First-principles data

PBEsol run on HfTi3Pd2 [P4mm], (110) surface, 4.4 Å film finished: work function Φ = 4.18 eV
r2SCAN run on YTiIr2Al [I-4m2], (100) surface, 4.0 Å film finished: work function Φ = 3.82 eV
r2SCAN+SOC run on Ag2In [Cmcm], (001) surface, 7.2 Å film finished: work function Φ = 4.33 eV
PBEsol run on NiAgIn2 [Imm2], (010) surface, 10.8 Å film finished: work function Φ = 4.34 eV
v2-sregTM run on Pd₈Ta (100) surface [I4/mmm, no. 139], 4.1 Å slab finished: work function Φ = 4.72 eV
r2SCAN run on Ta4Rh, (110) film, about 10 Å thick ({310} on the underlying cubic axes) finished: work function Φ = 4.06 eV
PBEsol run on VPd5Au2 [I4/mmm], (100) surface, 5.9 Å film finished: work function Φ = 5.04 eV
LDA run on NiHf₂AsP (10-10) surface [P6₃/mmc, no. 194], 13.0 Å slab finished: work function Φ = 3.90 eV
MS-PBEl run on MgCa₂Ba (110) surface [P4/mmm, no. 123], 11.1 Å slab finished: work function Φ = 2.51 eV
PBEsol run on GaFrP (100) surface [Immm, no. 71], 5.8 Å slab finished: work function Φ = 2.82 eV
HISS run on NbWSi2C4 [P3m1], (11-20) surface, 6.3 Å film finished: work function Φ = 4.36 eV
rev-vdW-DF2 run on GaPd₂LaGe (100) surface [P4/nmm, no. 129], 4.3 Å slab finished: work function Φ = 3.79 eV